Relaxed structures from a DFT study of these cases:
- B on C's site with added H near the interface of SiO2 on the polar faces of 4H-SiC
- B on C's site near the interface of SiO2 on the polar faces of 4H-SiC

They can include metastable forms and reference structures, such as a clean host or a free molecule. Learned potentials proposed many of the starting structures, and made any amorphous part.

A periodic cell (BC90H9O63Si120, charge +1, net moment 1 μB), relaxed in r2SCAN:
283
Lattice="11.0972 0 0 -0.4268 11.089 0 -0.8096 0.6209 25.9901" pbc="T T T"
C 4.061 4.635 0.488
C 4.929 1.633 0.628
C 3.171 7.623 0.608
C 10.848 0.109 0.741
C 7.96 1.04 0.712
C 1.884 2.382 0.738
C 0.969 5.298 0.706
C 6.161 6.859 0.68
C 8.277 9.023 0.682
C 2.316 10.558 0.735
C 10.012 3.049 0.766
C 7.032 3.888 0.757
C 9.185 6.062 0.794
C 0.182 8.286 0.78
C 5.302 9.813 0.761
Si 3.624 2.9 1.211
Si 2.754 5.854 1.151
Si 7.032 10.319 1.244
Si 6.592 2.175 1.323
Si 5.737 5.129 1.275
Si 7.852 7.322 1.334
Si 4.879 8.082 1.308
Si 1.894 8.817 1.316
Si 4.03 11.041 1.337
Si 1.456 0.659 1.353
Si 0.603 3.577 1.364
Si 8.736 4.313 1.372
Si -0.226 6.587 1.418
Si 9.981 9.498 1.355
Si 9.631 1.363 1.474
C 3.62 2.899 3.141
C 2.75 5.841 3.112
C 1.464 0.667 3.236
C 6.594 2.15 3.212
C 0.619 3.608 3.246
C 8.735 4.354 3.248
C 5.729 5.108 3.18
C 7.877 7.316 3.219
C 4.882 8.065 3.194
C 1.9 8.801 3.206
C 10.001 9.518 3.241
C 7.037 10.307 3.168
C 4.033 11.031 3.22
C 9.6 1.387 3.312
C -0.222 6.569 3.273
Si 6.174 0.429 3.831
Si 3.179 1.182 3.825
Si 5.308 3.384 3.825
Si 2.341 4.125 3.806
Si 7.437 5.592 3.841
Si 4.449 6.338 3.808
Si 1.496 7.071 3.835
Si 6.591 8.57 3.817
Si 3.603 9.294 3.831
Si 0.207 1.896 3.9
Si 8.295 2.631 3.874
Si 10.443 4.842 3.876
Si 9.581 7.804 3.873
Si 0.619 10.026 3.858
Si 8.727 10.751 3.878
C 6.18 0.415 5.72
C 3.177 1.177 5.723
C 5.314 3.375 5.732
C 2.346 4.123 5.726
C 7.443 5.593 5.737
C 4.458 6.337 5.718
C 1.491 7.069 5.736
C 6.594 8.563 5.723
C 3.602 9.273 5.718
C 0.197 1.901 5.778
C 8.293 2.63 5.76
C 10.442 4.847 5.758
C 9.587 7.806 5.76
C 0.623 10.03 5.759
C 8.73 10.755 5.763
Si 4.03 11 6.313
Si 1.479 0.673 6.378
Si 9.577 1.397 6.375
Si 6.581 2.13 6.373
Si 3.617 2.884 6.381
Si 0.642 3.629 6.373
Si 8.728 4.358 6.366
Si 5.733 5.104 6.354
Si 2.766 5.842 6.373
Si -0.216 6.574 6.363
Si 7.869 7.324 6.355
Si 4.891 8.06 6.358
Si 1.905 8.793 6.375
Si 10.014 9.53 6.387
Si 7.022 10.277 6.374
C 8.733 4.361 8.246
C 5.731 5.105 8.242
C -0.217 6.578 8.243
C 7.869 7.332 8.236
C 1.432 0.707 8.275
C 9.569 1.407 8.253
C 6.584 2.135 8.264
C 3.612 2.897 8.289
C 0.645 3.639 8.256
C 2.761 5.852 8.276
C 4.911 8.049 8.265
C 1.881 8.792 8.277
C 10.023 9.539 8.277
C 7.073 10.286 8.273
B 4.038 11.024 8.269
Si 7.002 3.857 8.845
Si 9.166 6.109 8.832
H 3.77 9.979 8.775
Si 7.878 0.931 8.927
Si 1.91 2.419 8.933
Si 10.043 3.115 8.856
Si 4.036 4.616 8.924
Si 1.056 5.353 8.915
Si 6.178 6.811 8.895
Si 3.193 7.567 8.926
Si 0.189 8.285 8.906
Si 8.328 9.036 8.91
Si 2.178 10.536 8.945
Si -0.691 11.277 8.914
Si 4.894 1.687 9.012
Si 5.453 9.727 8.959
C 10.054 3.103 10.719
C 6.988 3.855 10.698
C 9.164 6.125 10.682
C 7.879 0.931 10.839
C 1.91 2.42 10.841
C 4.039 4.621 10.833
C 1.054 5.353 10.826
C 6.171 6.832 10.793
C 3.197 7.582 10.831
C 0.193 8.3 10.797
C 8.303 9.05 10.805
C 5.335 9.783 10.846
C 2.305 10.535 10.819
C -0.672 11.284 10.806
C 4.887 1.678 10.92
Si 8.733 4.363 11.122
Si 1.462 0.696 11.438
Si 5.773 5.098 11.41
Si -0.258 6.568 11.416
Si 7.885 7.305 11.408
Si 1.891 8.806 11.441
Si 10.017 9.552 11.416
Si 9.587 1.439 11.475
Si 6.613 2.18 11.488
Si 3.598 2.921 11.534
Si 0.604 3.634 11.474
Si 2.765 5.855 11.473
Si 4.908 8.062 11.489
Si 7.035 10.29 11.474
Si 4.023 11.012 11.488
C 8.742 4.344 12.846
C 1.476 0.688 13.286
C 5.818 5.086 13.288
C -0.283 6.542 13.315
C 7.904 7.278 13.301
C 1.878 8.803 13.311
C 10.02 9.567 13.283
C 6.628 2.185 13.414
C 0.567 3.636 13.424
C 2.785 5.868 13.376
C 4.923 8.06 13.424
C 7.028 10.288 13.353
C 4.02 10.984 13.408
C 9.589 1.462 13.45
C 3.582 2.933 13.488
Si 7.639 5.446 13.823
Si 8.36 2.89 13.915
Si 10.197 4.804 13.876
Si 4.556 6.305 13.949
Si 1.421 7.081 13.921
Si 9.598 7.824 13.872
Si 0.619 10.055 13.911
Si 6.17 0.434 13.989
Si 3.166 1.155 13.984
Si 0.229 1.887 14.02
Si 5.35 3.422 13.993
Si 6.666 8.534 13.99
Si 8.735 10.788 13.96
Si 2.246 4.207 14.07
Si 3.557 9.222 14.055
C 8.724 4.421 15.173
H 1.257 7.155 15.366
O 9.541 7.958 15.501
O 6.042 0.43 15.599
O 2.963 1.029 15.612
O 5.515 3.635 15.621
O 4.793 6.17 15.575
O 6.993 8.572 15.619
O 0.67 10.225 15.554
O 8.74 10.529 15.588
O 0.439 1.676 15.676
O 1.983 4.494 15.679
O 3.324 8.945 15.666
Si 1.536 0.556 16.249
Si 8.49 9.018 16.161
H 8.704 4.464 16.259
Si 5.183 4.923 16.551
H 10.411 1.778 17.126
Si 2.39 5.139 17.123
O 2.436 6.756 17.111
Si 3.079 8.25 17.133
Si 6.219 0.748 17.164
O 7.449 1.785 17.309
O 3.872 4.573 17.426
O 6.271 5.293 17.678
O 8.757 8.968 17.726
O 1.654 0.428 17.846
O 4.884 1.456 17.763
O 4.545 8.178 17.793
O 6.084 10.405 17.877
O 10.01 1.53 17.97
O 2.092 9.117 18.077
O 1.49 4.58 18.342
Si 8.598 2.158 18.388
O 8.716 3.78 18.514
Si 5.577 9.067 18.649
O 8.947 6.486 18.701
Si 8.389 7.989 18.957
Si 1.474 10.332 18.956
O 6.777 8.066 19.06
Si 4.556 2.217 19.162
O 2.992 2.602 19.286
Si 5.885 5.043 19.278
O 5.49 3.486 19.424
Si 8.704 5.08 19.486
O 0.054 10.02 19.646
Si 1.879 3.699 19.664
O 8.139 1.458 19.775
H 4.833 5.936 19.754
O 4.84 9.555 19.986
O 0.528 2.988 20.208
O 7.234 5.233 20.151
O 2.495 10.672 20.188
O 4.964 1.164 20.31
O 9.045 8.586 20.293
O 9.811 4.873 20.637
Si 4.05 10.765 20.682
Si 10.086 9.702 20.819
O 2.432 4.653 20.884
Si 8.659 1.173 21.274
Si -0.519 3.604 21.295
O 9.246 10.996 21.307
O 9.509 2.485 21.726
O 1.049 6.708 21.743
O -0.227 9.045 22.078
O 7.346 0.933 22.212
Si 1.644 5.257 22.171
O 4.515 10.66 22.233
O 0.402 4.229 22.5
Si 0.192 7.649 22.744
Si 5.62 11.521 23.063
O 9.961 6.807 23.189
O 2.524 5.526 23.505
O 5.222 1.571 23.829
O 1.137 7.919 24.041
O 8.829 4.464 24.085
O 4.101 3.703 24.207
O 2.616 1.586 24.349
O 9.768 2.034 24.303
O 5.085 5.986 24.297
O 3.939 8.179 24.253
O 6.684 8.241 24.261
O 2.393 10.116 24.318
O 8.71 10.373 24.315
O 6.159 10.652 24.305
O -0.001 11.233 24.314
Si 9.589 5.881 24.449
Si 3.678 5.18 24.588
Si 4.069 2.207 24.73
Si 2.443 8.559 24.744
Si 5.325 7.51 24.798
Si 7.318 9.667 24.815
Si 1.499 11.318 24.879
Si 9.632 11.624 24.863
Si 8.799 3.123 25.025
O 7.446 2.14 25.309
O -0.097 5.67 25.273
O 8.552 6.766 25.343
H 0.992 3.016 25.633
H 6.256 4.502 25.652
H -0.652 8.856 25.675
H 4.46 10.444 25.659

A periodic cell (BC90H9O63Si120, charge +2), relaxed in r2SCAN:
283
Lattice="11.0972 0 0 -0.4268 11.089 0 -0.8096 0.6209 25.9901" pbc="T T T"
C 4.061 4.64 0.484
C 4.929 1.638 0.627
C 3.172 7.629 0.614
C 10.848 0.11 0.741
C 7.962 1.042 0.708
C 1.884 2.384 0.735
C 7.033 3.895 0.75
C 0.969 5.301 0.702
C 6.157 6.867 0.687
C 8.28 9.025 0.682
C 2.317 10.562 0.739
C 10.011 3.05 0.765
C 9.186 6.067 0.79
C 0.188 8.291 0.793
C 5.303 9.817 0.768
Si 2.754 5.857 1.143
Si 3.625 2.907 1.199
Si 7.036 10.321 1.236
Si 1.453 0.662 1.346
Si 6.594 2.182 1.31
Si 5.736 5.133 1.267
Si 7.853 7.325 1.33
Si 4.875 8.088 1.313
Si 1.9 8.823 1.323
Si 4.032 11.047 1.331
Si 0.601 3.578 1.358
Si 8.737 4.318 1.363
Si -0.226 6.589 1.415
Si 9.982 9.501 1.354
Si 9.633 1.365 1.47
C 3.62 2.909 3.133
C 2.749 5.844 3.109
C 1.462 0.668 3.234
C 6.6 2.161 3.203
C 0.618 3.608 3.244
C 8.736 4.359 3.243
C 5.73 5.114 3.176
C 7.877 7.319 3.219
C 4.875 8.078 3.218
C 1.911 8.809 3.232
C 10.001 9.52 3.244
C 7.04 10.309 3.166
C 4.037 11.046 3.228
C 9.601 1.387 3.312
C -0.222 6.571 3.271
Si 6.19 0.442 3.808
Si 3.172 1.199 3.801
Si 5.311 3.389 3.814
Si 2.337 4.128 3.797
Si 7.439 5.594 3.836
Si 4.446 6.334 3.802
Si 1.494 7.066 3.83
Si 6.596 8.572 3.816
Si 3.608 9.324 3.829
Si 0.207 1.896 3.898
Si 8.302 2.636 3.864
Si 10.444 4.842 3.871
Si 9.581 7.804 3.871
Si 0.614 10.03 3.858
Si 8.727 10.751 3.878
C 6.214 0.435 5.696
C 3.156 1.209 5.698
C 5.317 3.372 5.728
C 2.337 4.125 5.718
C 7.445 5.591 5.736
C 4.455 6.308 5.714
C 1.476 7.041 5.731
C 6.593 8.559 5.725
C 0.201 1.889 5.781
C 8.309 2.634 5.753
C 10.442 4.838 5.756
C 9.586 7.801 5.761
C 3.584 9.213 5.765
C 0.617 10.024 5.762
C 8.721 10.75 5.767
Si 4.519 0.154 6.328
Si 1.478 0.662 6.395
Si 9.581 1.391 6.377
Si 6.611 2.157 6.37
Si 3.611 2.916 6.377
Si 0.639 3.619 6.374
Si 8.733 4.358 6.366
Si 5.74 5.093 6.354
Si 2.758 5.831 6.377
Si -0.23 6.557 6.366
Si 7.872 7.318 6.357
Si 4.925 7.989 6.36
Si 1.83 8.742 6.381
Si 10.001 9.526 6.392
Si 7.017 10.271 6.388
H 3.683 9.682 6.799
C 8.739 4.362 8.247
C 5.73 5.109 8.243
C -0.222 6.568 8.245
C 7.859 7.331 8.239
B 4.02 11.045 8.249
C 1.466 0.674 8.284
C 9.578 1.393 8.254
C 6.611 2.156 8.256
C 3.609 2.904 8.278
C 0.647 3.622 8.257
C 2.753 5.836 8.277
C 4.883 8.044 8.26
C 1.871 8.762 8.274
C 10.007 9.531 8.281
C 7.019 10.284 8.283
Si 9.166 6.105 8.839
Si 7.881 0.921 8.931
Si 1.919 2.394 8.936
Si 10.045 3.103 8.861
Si 7.015 3.867 8.851
Si 4.039 4.613 8.932
Si 1.051 5.336 8.921
Si 6.176 6.815 8.908
Si 3.181 7.549 8.931
Si 0.18 8.274 8.918
Si 8.303 9.034 8.919
Si 2.289 10.478 8.944
Si -0.671 11.259 8.92
Si 4.923 1.692 8.977
Si 5.347 9.74 8.969
C 10.051 3.095 10.721
C 6.986 3.852 10.7
C 9.157 6.121 10.687
C 7.877 0.925 10.838
C 1.91 2.408 10.839
C 4.036 4.613 10.834
C 1.048 5.342 10.829
C 6.163 6.829 10.796
C 3.188 7.567 10.833
C 0.185 8.29 10.803
C 8.292 9.045 10.806
C 5.316 9.77 10.849
C 2.31 10.51 10.825
C -0.672 11.274 10.807
C 4.889 1.668 10.899
Si 8.73 4.358 11.129
Si 1.464 0.681 11.435
Si 5.766 5.093 11.418
Si -0.265 6.559 11.426
Si 7.876 7.301 11.418
Si 10.009 9.547 11.423
Si 9.584 1.433 11.481
Si 6.607 2.174 11.49
Si 3.596 2.909 11.533
Si 0.601 3.623 11.48
Si 2.756 5.844 11.482
Si 4.892 8.055 11.502
Si 1.884 8.795 11.454
Si 7.021 10.287 11.475
Si 4.012 11.008 11.499
C 8.74 4.336 12.851
C 1.475 0.677 13.283
C 5.815 5.079 13.291
C -0.289 6.532 13.321
C 7.898 7.27 13.306
C 1.871 8.79 13.319
C 10.014 9.558 13.285
C 9.585 1.452 13.45
C 6.624 2.178 13.412
C 0.565 3.625 13.425
C 2.78 5.858 13.38
C 4.916 8.052 13.429
C 7.019 10.28 13.351
C 4.017 10.978 13.412
C 3.581 2.923 13.484
Si 7.635 5.437 13.831
Si 8.355 2.882 13.921
Si 10.193 4.794 13.885
Si 1.415 7.071 13.933
Si 9.592 7.817 13.881
Si 0.613 10.047 13.918
Si 6.164 0.43 13.998
Si 3.161 1.148 13.991
Si 0.226 1.877 14.024
Si 5.346 3.415 13.999
Si 4.55 6.296 13.959
Si 6.659 8.527 13.998
Si 8.727 10.78 13.964
Si 2.241 4.198 14.077
Si 3.549 9.214 14.067
C 8.719 4.411 15.179
H 1.249 7.14 15.378
O 9.534 7.953 15.506
O 6.038 0.428 15.604
O 2.958 1.023 15.615
O 5.513 3.629 15.622
O 4.792 6.161 15.579
O 6.987 8.567 15.622
O 0.664 10.22 15.557
O 8.732 10.523 15.589
O 0.438 1.669 15.675
O 1.977 4.486 15.682
O 3.318 8.938 15.673
Si 8.483 9.014 16.172
Si 1.532 0.549 16.258
H 8.698 4.453 16.265
Si 5.18 4.914 16.561
H 10.415 1.791 17.141
Si 2.385 5.131 17.13
O 2.434 6.747 17.111
Si 3.075 8.242 17.145
Si 6.22 0.742 17.173
O 7.45 1.779 17.309
O 3.866 4.561 17.426
O 6.268 5.286 17.683
O 8.753 8.966 17.733
O 4.885 1.449 17.771
O 4.544 8.172 17.796
O 6.085 10.395 17.876
O 1.225 11.511 17.852
O 10.009 1.527 17.977
O 2.087 9.111 18.082
O 1.483 4.57 18.345
Si 8.595 2.157 18.392
O 8.714 3.78 18.511
O 8.947 6.484 18.702
Si 5.577 9.06 18.654
Si 8.387 7.985 18.966
Si 1.471 10.326 18.965
O 6.775 8.06 19.065
Si 4.554 2.212 19.171
O 2.991 2.597 19.29
Si 5.885 5.038 19.286
O 5.49 3.481 19.429
Si 8.704 5.078 19.487
O 0.048 10.017 19.648
Si 1.876 3.691 19.669
O 8.134 1.458 19.779
H 4.831 5.931 19.758
O 4.838 9.552 19.988
O 0.527 2.979 20.216
O 7.236 5.229 20.156
O 2.491 10.665 20.195
O 4.96 1.16 20.32
O 9.042 8.583 20.302
O 9.813 4.87 20.636
Si 4.047 10.759 20.687
Si 10.082 9.702 20.822
O 2.429 4.651 20.884
Si 8.656 1.174 21.276
Si -0.522 3.602 21.298
O 9.244 10.998 21.311
O 9.504 2.486 21.732
O 1.053 6.714 21.746
O -0.227 9.052 22.083
O 7.346 0.929 22.218
Si 1.64 5.258 22.168
O 4.513 10.651 22.238
O 0.398 4.233 22.503
Si 0.194 7.654 22.743
Si 5.619 11.516 23.062
O 9.964 6.811 23.188
O 2.523 5.527 23.505
O 5.221 1.566 23.832
O 1.134 7.923 24.048
O 8.824 4.47 24.089
O 4.109 3.706 24.21
O 9.772 2.037 24.305
O 5.087 5.99 24.303
O 3.937 8.182 24.259
O 6.686 8.24 24.267
O 2.398 10.121 24.324
O 8.711 10.373 24.316
O 6.156 10.652 24.313
O -0.001 11.231 24.318
O 2.611 1.593 24.354
Si 9.591 5.884 24.444
Si 3.679 5.184 24.58
Si 4.069 2.208 24.724
Si 2.441 8.564 24.743
Si 5.324 7.516 24.798
Si 7.319 9.668 24.812
Si 1.5 11.321 24.877
Si 9.632 11.625 24.858
Si 8.799 3.126 25.019
O 7.448 2.14 25.308
O -0.097 5.667 25.273
O 8.563 6.778 25.343
H 0.99 3.017 25.63
H 6.257 4.511 25.645
H -0.632 8.865 25.687
H 4.458 10.442 25.664

A periodic cell (BC90H9O63Si120, charge +2), relaxed in r2SCAN:
283
Lattice="11.0972 0 0 -0.4268 11.089 0 -0.8096 0.6209 25.9901" pbc="T T T"
C 4.059 4.634 0.485
C 4.927 1.633 0.624
C 3.171 7.624 0.603
C 10.848 0.108 0.737
C 7.961 1.041 0.703
C 1.883 2.383 0.734
C 0.965 5.295 0.694
C 6.162 6.859 0.676
C 8.278 9.023 0.678
C 2.315 10.559 0.73
C 10.01 3.047 0.761
C 7.029 3.887 0.752
C 9.187 6.058 0.782
C 0.183 8.286 0.775
C 5.301 9.814 0.757
Si 2.755 5.859 1.147
Si 3.623 2.902 1.207
Si 7.029 10.321 1.238
Si 1.454 0.66 1.348
Si 6.586 2.175 1.319
Si 5.734 5.131 1.271
Si 7.849 7.328 1.331
Si 4.877 8.084 1.304
Si 1.895 8.82 1.312
Si 4.028 11.043 1.332
Si 0.598 3.575 1.361
Si 8.732 4.311 1.367
Si -0.226 6.595 1.418
Si 9.979 9.501 1.352
Si 9.63 1.363 1.47
C 3.619 2.899 3.138
C 2.749 5.841 3.108
C 1.464 0.667 3.232
C 6.595 2.149 3.208
C 0.618 3.608 3.242
C 8.734 4.354 3.243
C 5.729 5.107 3.177
C 7.878 7.314 3.215
C 4.882 8.064 3.19
C 1.9 8.801 3.203
C 10.002 9.518 3.238
C 7.038 10.307 3.164
C 4.033 11.03 3.216
C 9.6 1.387 3.309
C -0.222 6.568 3.268
Si 6.172 0.43 3.829
Si 3.178 1.183 3.822
Si 5.306 3.384 3.822
Si 2.34 4.125 3.804
Si 7.436 5.592 3.839
Si 4.448 6.338 3.806
Si 1.497 7.073 3.834
Si 6.59 8.571 3.815
Si 3.602 9.295 3.829
Si 0.207 1.896 3.898
Si 8.294 2.631 3.872
Si 10.442 4.841 3.874
Si 9.58 7.806 3.873
Si 0.619 10.028 3.856
Si 8.726 10.751 3.876
C 6.18 0.414 5.719
C 3.177 1.176 5.719
C 5.314 3.374 5.729
C 2.346 4.122 5.723
C 7.444 5.593 5.734
C 4.458 6.336 5.716
C 1.491 7.068 5.734
C 6.595 8.563 5.721
C 3.602 9.271 5.716
C 0.198 1.9 5.776
C 8.293 2.629 5.757
C 10.443 4.846 5.756
C 9.587 7.805 5.758
C 0.624 10.029 5.757
C 8.73 10.754 5.761
Si 4.03 10.998 6.312
Si 1.48 0.671 6.376
Si 9.579 1.396 6.374
Si 6.583 2.129 6.372
Si 3.618 2.883 6.38
Si 0.643 3.628 6.372
Si 8.729 4.357 6.365
Si 5.734 5.102 6.353
Si 2.766 5.84 6.372
Si -0.215 6.572 6.363
Si 7.87 7.322 6.354
Si 4.891 8.059 6.357
Si 1.905 8.791 6.374
Si 10.015 9.529 6.386
Si 7.023 10.276 6.373
C 8.734 4.361 8.245
C 5.731 5.106 8.241
C -0.217 6.577 8.242
C 7.868 7.332 8.235
C 1.436 0.707 8.272
C 9.571 1.407 8.252
C 6.586 2.135 8.263
C 3.614 2.897 8.287
C 0.646 3.639 8.255
C 2.762 5.851 8.275
C 4.91 8.05 8.264
C 1.88 8.791 8.276
C 10.023 9.539 8.276
C 7.072 10.287 8.272
B 4.04 11.025 8.267
Si 7.005 3.857 8.846
Si 9.168 6.108 8.834
H 3.769 9.984 8.781
Si 7.881 0.93 8.93
Si 1.913 2.418 8.935
Si 10.045 3.114 8.859
Si 4.038 4.615 8.926
Si 1.057 5.351 8.917
Si 6.18 6.81 8.898
Si 3.194 7.565 8.928
Si 0.189 8.282 8.908
Si 8.329 9.034 8.913
Si 2.175 10.53 8.949
Si -0.689 11.275 8.916
Si 4.897 1.687 9.015
Si 5.456 9.722 8.964
C 10.056 3.103 10.72
C 6.989 3.855 10.698
C 9.165 6.126 10.682
C 7.881 0.932 10.839
C 1.911 2.421 10.84
C 4.04 4.621 10.833
C 1.055 5.353 10.826
C 6.172 6.832 10.792
C 3.198 7.581 10.831
C 0.193 8.299 10.797
C 8.303 9.05 10.805
C 5.336 9.782 10.847
C 2.306 10.534 10.819
C -0.671 11.285 10.806
C 4.888 1.678 10.921
Si 8.731 4.366 11.125
Si 1.462 0.699 11.442
Si 5.772 5.1 11.414
Si -0.258 6.568 11.421
Si 7.884 7.306 11.413
Si 1.891 8.806 11.447
Si 10.017 9.553 11.421
Si 9.586 1.442 11.482
Si 6.613 2.181 11.494
Si 3.598 2.923 11.54
Si 0.604 3.636 11.48
Si 2.764 5.856 11.478
Si 4.907 8.063 11.495
Si 7.035 10.292 11.479
Si 4.023 11.014 11.495
C 8.745 4.341 12.848
C 1.479 0.688 13.286
C 5.821 5.085 13.289
C -0.282 6.541 13.317
C 7.906 7.277 13.303
C 1.879 8.802 13.313
C 10.021 9.566 13.284
C 6.63 2.185 13.416
C 0.569 3.636 13.424
C 2.787 5.867 13.378
C 4.925 8.059 13.425
C 7.029 10.287 13.354
C 4.021 10.982 13.409
C 9.591 1.461 13.451
C 3.584 2.932 13.489
Si 7.64 5.446 13.83
Si 8.36 2.891 13.922
Si 10.197 4.805 13.882
Si 1.422 7.081 13.927
Si 9.599 7.825 13.879
Si 0.62 10.056 13.916
Si 6.169 0.434 13.997
Si 3.166 1.156 13.99
Si 0.23 1.888 14.026
Si 5.351 3.423 14.001
Si 4.557 6.305 13.956
Si 6.667 8.534 13.997
Si 8.735 10.787 13.966
Si 2.245 4.209 14.077
Si 3.557 9.221 14.063
C 8.724 4.422 15.177
H 1.256 7.156 15.372
O 9.541 7.959 15.504
O 6.039 0.43 15.603
O 2.964 1.028 15.615
O 5.518 3.638 15.623
O 4.797 6.17 15.577
O 6.995 8.572 15.621
O 0.67 10.227 15.555
O 8.741 10.528 15.591
O 0.443 1.678 15.676
O 1.977 4.496 15.681
O 3.323 8.942 15.668
Si 8.491 9.019 16.17
Si 1.537 0.556 16.256
H 8.704 4.465 16.263
Si 5.183 4.923 16.56
H 10.42 1.794 17.144
Si 2.387 5.139 17.129
O 2.435 6.755 17.11
Si 3.078 8.249 17.14
Si 6.222 0.746 17.171
O 7.453 1.783 17.305
O 3.868 4.57 17.425
O 6.27 5.295 17.684
O 8.758 8.969 17.732
O 4.887 1.454 17.768
O 4.546 8.177 17.793
O 1.654 0.43 17.85
O 6.088 10.401 17.876
O 10.01 1.529 17.977
O 2.091 9.119 18.078
O 1.487 4.578 18.346
Si 8.597 2.16 18.39
O 8.716 3.782 18.509
O 8.948 6.486 18.7
Si 5.579 9.065 18.652
Si 8.389 7.987 18.963
Si 1.472 10.332 18.961
O 6.777 8.064 19.063
Si 4.557 2.217 19.167
O 2.993 2.601 19.286
Si 5.886 5.043 19.286
O 5.491 3.486 19.427
Si 8.705 5.081 19.485
O 0.049 10.02 19.645
Si 1.879 3.695 19.667
O 8.133 1.461 19.776
H 4.833 5.935 19.761
O 4.839 9.556 19.985
O 0.529 2.983 20.213
O 7.238 5.232 20.156
O 2.491 10.67 20.193
O 4.962 1.164 20.317
O 9.044 8.585 20.3
O 9.814 4.872 20.634
Si 4.047 10.763 20.683
Si 10.082 9.705 20.818
O 2.431 4.651 20.885
Si 8.656 1.176 21.272
Si -0.521 3.603 21.294
O 9.244 10.999 21.308
O 9.505 2.487 21.728
O 1.05 6.712 21.741
O -0.227 9.052 22.079
O 7.347 0.932 22.216
Si 1.64 5.258 22.167
O 4.512 10.655 22.235
O 0.397 4.233 22.503
Si 0.193 7.655 22.736
Si 5.618 11.518 23.058
O 9.96 6.812 23.183
O 2.519 5.528 23.506
O 5.224 1.565 23.834
O 1.134 7.921 24.04
O 8.824 4.466 24.084
O 4.104 3.703 24.205
O 2.612 1.59 24.347
O 9.766 2.032 24.301
O 5.086 5.984 24.296
O 3.941 8.18 24.251
O 6.691 8.234 24.263
O 2.397 10.118 24.316
O 8.711 10.368 24.313
O 6.156 10.647 24.304
O -0.001 11.231 24.31
Si 9.588 5.881 24.433
Si 3.677 5.18 24.578
Si 4.068 2.206 24.722
Si 2.443 8.56 24.734
Si 5.326 7.509 24.789
Si 7.318 9.666 24.807
Si 1.499 11.318 24.869
Si 9.632 11.621 24.854
Si 8.796 3.122 25.016
O 7.443 2.138 25.308
O -0.102 5.682 25.272
O 8.56 6.769 25.344
H 0.991 3.018 25.628
H 6.253 4.5 25.647
H -0.65 8.855 25.67
H 4.46 10.444 25.654
